First-principles data

When Zr<sub>3</sub>HfO<sub>8</sub> (space group P-4m2) is calculated with DFT (PBEsol) (remark: doubtful), the hole conductivity effective mass (directional harmonic mean) is 1.642 mₑ. When TlV<sub>8</sub>O<sub>13</sub> (space group P1) is calculated with PBE+U, the formation energy per atom is -2.38 eV atom⁻¹. We ran DFT (PBE) on zinc-blende CdS (space group F-43m) (at 2 GPa) and found that its electron effective mass m* is 0.12 mₑ. Experiment gives CdS (wurtzite, P63mc) at ambient pressure an electron mass of 0.21 m_e (300 K). We ran MEAM (force field) on AlTi (space group P4/nmm) (-0.5% strain applied along the [100] axis) and found that its atomic volume is 16.8 Å3/atom. When AgCuAl (space group Imm2) is calculated with MACE-MPA-0 (machine-learned potential) (remark: doubtful), the elastic tensor component C<sub>44</sub> is 63.03 GPa, the ν (Hill average) is 0.394, the v<sub>L</sub> (polycrystal) is 4.151 km/s, the aggregate shear-wave velocity V<sub>S</sub> is 1.738 km/s and the Debye temperature from elastic constants is 238.7 K. When Pb<sub>4</sub>SiGe<sub>5</sub> (space group Imm2) is calculated with PET-OMAD-S (machine-learned potential), the isotropic shear modulus μ (Hill approximation) is 16.13 GPa, the modulus of elasticity (Hill average) is 43.20 GPa, the ν (Hill average) is 0.339, the v<sub>L</sub> (polycrystal) is 3.094 km/s, the aggregate shear-wave velocity V<sub>S</sub> is 1.527 km/s and the Debye temperature from elastic constants is 165.6 K. When ZrNbGe<sub>2</sub>O<sub>8</sub> (space group P-4m2) is calculated with DFT (PBEsol) (remark: doubtful), the N(E) within ~0.4 eV of E<sub>F</sub> is 0.173 states/eV per atom. We ran PET-MAD-S 1.6+D3(BJ) (machine-learned potential) on ZrHfS<sub>2</sub>Se<sub>2</sub> (space group P3m1) (+1.2% (0001) biaxial strain) and found that its strain energy is 2.836 meV atom⁻¹ and its average in-plane stress (σ<sub>xx</sub> + σ<sub>yy</sub>)/2 (tensile > 0) is 1.637 GPa. When 6H-ZnSe (space group P6<sub>3</sub>mc) (initialized in the P63mc phase) is calculated with vdW-DF2, the calculated minimum direct band gap is 0.841 eV. Experiment gives ZnSe (F-43m) a band gap of 2.8 eV (0 K). When a sheet of SnPtS2Se2 is calculated with hybrid DFT (HSE06), the EA is 4.46 eV. We ran PET-OMat-S (machine-learned potential) on Hg<sub>2</sub>STe (space group P3m1) (+0.5% (0001) biaxial strain) and found that its strain energy is 0.331 meV atom⁻¹ and its average in-plane stress (σ<sub>xx</sub> + σ<sub>yy</sub>)/2 (tensile > 0) is 0.321 GPa. When CuKH<sub>2</sub>O<sub>2</sub> (space group Pm) is calculated with PBE+D3(BJ) (remark: doubtful: it includes the strain energy of another functional's geometry), the formation energy per atom is -0.92 eV atom⁻¹. When GaInS<sub>2</sub> (space group P-6m2) (+3% (0001) biaxial strain) is calculated with PBE+D3(BJ), the strain energy is 12.96 meV atom⁻¹ and the average in-plane stress (σ<sub>xx</sub> + σ<sub>yy</sub>)/2 (tensile > 0) is 2.855 GPa. When KF (space group Fm-3m) is calculated with DFT (PBE), the lattice parameter a is 5.421 Å, the density ρ is 2.422 g/cc, the nearest-neighbor distance averaged over all atoms is 2.711 Å, the smallest first-neighbour distance of potassium is 2.711 Å and the first-shell K bond distance (max.) is 2.711 Å. Measurements on it find a = 5.36 Å (rock salt, X-ray diffraction) and a density of 2.48 g/cm³ (cubic, 298 K). When cubic ZnTe (-1% (110) biaxial strain) is calculated with DFT (PBE), the strain energy is 1.758 meV atom⁻¹ and the average in-plane stress (σ<sub>xx</sub> + σ<sub>yy</sub>)/2 (tensile > 0) is -0.874 GPa. We ran DFT (PBEsol) on GaScO<sub>3</sub> (space group Pm-3m) and found that its atomic volume is 10.5 Å3/atom.